Calculated properties

Formula & Symmetry & Theory & Atomic volume [Å³ per atom] \\
\hline
LiMgAgC₄ & Cm, no. 8 & r2SCAN & 16 \\
ZrCuGe₂ & P4/nmm, no. 129 & r2SCAN & 16 \\